Simulation summary

Task: estimate the HSE06 result for the (100) SbTi₃ surface (I4/mcm, tetragonal) (10.4 Å thick film).
Answer: work function φ 3.93 eV

Task: estimate the LDA result for the (110) In₄Sc₅Zr surface (P4/mmm, tetragonal) (7.0 Å thick film).
Answer: work function φ 3.58 eV

Task: estimate the r²SCAN result for the (001) Ge₄Ni₃ surface (C2/m, monoclinic) (4.7 Å thick film).
Answer: work function φ 4.58 eV

Task: estimate the r²SCAN result for the (100) Al₃Ru₄W surface (I4/mmm, tetragonal) (4.2 Å thick film).
Answer: work function φ 4.78 eV

Q: What does vdW-DF2 give for the (001) surface of Pd4Te (P-421c) (11.5 Å film)?
A: The work function φ is 5.10 eV.

Q: What does HSE06 give for the (112̄0) CoFe₂Ni₃ surface (P3̄m1, trigonal) (4.9 Å thick film) (remark: doubtful: the cells may be in different spin or electronic states, so their differences needn't come from the stated change)?
A: The work function φ is 3.90 eV.

Task: estimate the BEEF-vdW result for a (110) film of NbRh2Al (about 8 Å thick, with Ga for the outermost Al).
Answer: work function φ 4.63 eV

Q: What does HISS give for the (110) AlNb₃Ru₄ surface (P4/mmm, tetragonal) (4.3 Å thick film)?
A: The work function φ is 4.58 eV.

Task: estimate the r²SCAN result for the (112̄0) Au₃Sb₂ surface (R3̄m, rhombohedral) (4.0 Å thick film).
Answer: work function φ 4.59 eV

Task: estimate the PBEsol result for the (100) Ge₃NbSiTi surface (C2, monoclinic) (4.3 Å thick film).
Answer: work function φ 4.46 eV

Q: What does LDA give for the (110) surface of Pt5B2 (C2/c) (9.0 Å film)?
A: The work function φ is 5.37 eV.

Task: estimate the r²SCAN result for the (110) AgCuLaY surface (F4̄3m, cubic) (5.1 Å thick film).
Answer: work function φ 2.90 eV